## FrH in P63/mmc
r2SCAN results
modulus of rigidity: 3 GPa
tensile modulus: 7 GPa

## molybdenum dinitride in P-6m2
r2SCAN results
modulus of rigidity: 218 GPa
tensile modulus: 541 GPa